We ran r²SCAN on LiSr2IO6 (space group Fm-3m) and found that its shear modulus is 61.3 GPa and its Young's modulus is 152 GPa.
We ran r²SCAN+rVV10 on orthorhombic K₂AuBi (space group Cmcm, #63) and found that its shear modulus is 8 GPa and its Young's modulus is 21 GPa.